DFT results

## monophosphate tungsten bronze W₇O₁₇(PO₄)₂
r²SCAN+U results
number of electrons in occupied 5d states per W atom: 3.0
normalized first moment of the occupied W 5d projected density of states about E_F: -6.50 eV
number of electrons in occupied 3p states per P atom: 1.0
normalized first moment of the occupied P 3p projected density of states about E_F: -7.56 eV
number of electrons in occupied 2p states per O atom: 4.9
normalized first moment of the occupied O 2p projected density of states about E_F: -5.09 eV

## tetragonal La₂Ni₄AlGe₃ (lanthanum nickel aluminum germanide) in P4̄m2, #115
DFT (r2SCAN) results
remark: metallic, and in good metals electrons carry most of the heat
Pugh's ratio B/G: 2.56
longitudinal wave velocity: 4.95 km/s
v_t: 2.51 km/s
mean sound speed: 2.81 km/s
Debye temperature (Θ_D): 325 K
glass limit of κ_lat: 0.83 W m⁻¹ K⁻¹

## Th5PSe4 in I4/mmm
r²SCAN+rVV10 results
avg. Bader vol. (Th): 23.8 Å3
avg. Bader vol. (P): 27.6 Å3
avg. Bader vol. (Se): 27.8 Å3

## monoclinic Sc₄Mo₂Si₃C₃ in C2/c, #15
DFT (r2SCAN) results
average Bader charge of Sc: 1.61 e
average Bader charge of Mo: 0.93 e
average Bader charge of Si: -0.96 e
average Bader charge of C: -1.81 e

## trigonal Cm₂TeS₂ in P3̄m1, #164
r²SCAN+rVV10 results
average Bader charge of Cm: 1.80 e
average Bader charge of Te: -1.18 e
average Bader charge of S: -1.21 e

## monoclinic Mo₃Al₄Ge₂ (molybdenum aluminum germanide) in C2, #5
DFT (r2SCAN) results
C11: 332 GPa
C12: 77.4 GPa
C13: 85.5 GPa
C22: 320 GPa
C23: 75.8 GPa
C33: 397 GPa

## Cs2TlCu2Br7 in I4/mmm
r²SCAN+rVV10 results
ΔE_f: -1.06 eV atom⁻¹

## Ba2Ag3BiSb4 in P-4m2
r²SCAN+rVV10 results
abs. cross section per particle volume (small sphere in water, 400–700 nm): 15 μm²/μm³
abs. cross section per particle volume (small sphere in water, 700–1350 nm): 6.1 μm²/μm³

## orthorhombic intermetallic Ca₂In₃Ga in Pmm2, #25
DFT (r2SCAN) results
volume per atom: 25.9 Å^3/atom

## tetragonal La₂Pt₄GaSi₃ (lanthanum platinum gallium silicide) in P4̄m2, #115
DFT (r2SCAN) results
plasma frequency ω_p: 4.25 eV
root mean square (RMS) electron velocity on the Fermi surface: 5.23 ×10⁵ m/s
figure of merit ρ_0λ: 14.8 ×10⁻¹⁶ Ω m²
lowest plasma frequency ω_p: 1.88 eV
largest principal plasma frequency: 5.03 eV
ρλ product along the best axis: 10.6 ×10⁻¹⁶ Ω m²

## triclinic C₂₄H₂₄N₂O₈ in P1̄, #2
r²SCAN+rVV10 results
average Bader charge of C: 0.34 e
average Bader charge of H: 0.17 e
average Bader charge of O: -1.24 e
average Bader charge of N: -1.18 e

## cubic intermetallic TiRuRhAl in F4̄3m, #216
DFT (r2SCAN) results
computed smallest direct band-gap energy E_g,dir: 0.11 eV

## Ni4Ga3Si in R3
DFT (r2SCAN) results
compression modulus: 174 GPa

## orthorhombic FeIn₂PuO₈ (iron indium plutonium oxide) in Cmmm, #65
r²SCAN+U shifted to the HSE06 gap results
computed absorption threshold measured from the band-gap energy: 0.02 eV
optical absorption edge at 10 μm⁻¹ (direct transitions only): 2.30 eV
limiting efficiency of a 0.5-micrometre-thick solar cell based on the direct absorption spectrum: 21.4 %

## monoclinic Rb₃Ce₂PaS₆ (rubidium cerium protactinium sulfide) in C2/m, #12
r²SCAN+rVV10 results
DOS at E_F with SOC: 0.67 per eV per atom

## cubic intermetallic Ho₄RhCd in F4̄3m, #216
DFT (r2SCAN) results
volume per atom: 25.4 Å^3/atom

## CoRh2Zn in P4/mmm
DFT (r2SCAN) results
ρλ along the worst axis: 14.7 ×10⁻¹⁶ Ω m²
spin polarisation of the current: 40 %

## triclinic Co₂F₅ (cobalt fluoride) in P1̄, #2
r²SCAN+U results
average Bader charge of Co: 1.79 e
average Bader charge of F: -0.72 e

## Ca2PtCu3Al4 in P-4m2
DFT (r2SCAN) results
abs. cross section per particle volume (small sphere in water, 400–700 nm): 30 μm²/μm³
abs. cross section per particle volume (small sphere in water, 700–1350 nm): 3.4 μm²/μm³

## tetragonal intermetallic TaWMo in I4mm, #107
DFT (r2SCAN) results
compression modulus: 267 GPa

## monoclinic intermetallic TiV₆Mn₂ in C2/m, #12
DFT (r2SCAN) results
modulus of rigidity (G): 64.4 GPa
Young's modulus E: 175 GPa
Poisson ratio (ν): 0.36
D_calc: 6.66 g cm⁻³
bulk modulus of elasticity: 205 GPa
universal elastic anisotropy (A_U): 1.0

## orthorhombic BaDyFe₂O₅ (barium dysprosium iron oxide) in Pmma, #51
r²SCAN+U results
remark: 4f levels left out
convex hull distance ΔE_hull: 16 meV/atom
D_calc: 6.97 g cm⁻³
M_tot (excl. 4f): 0.00 μB per formula unit

## Sr2Au3P in Pmm2
DFT (r2SCAN) results
ΔE_f: -0.87 eV atom⁻¹

## monoclinic C₂₁H₁₄NOP in P2₁, #4
r²SCAN+rVV10 results
electron density-of-states effective mass: 10 m_0
conduction band effective density of states N_c at 300 K: 7.9e+20 cm^-3
energy separation between the two lowest conduction bands: 0.00 eV
effective mass of holes: 8.5 m_0
hole density-of-states effective mass: 4.8 m_0
valence-band effective DOS at 300 K: 2.7e+20 cm^-3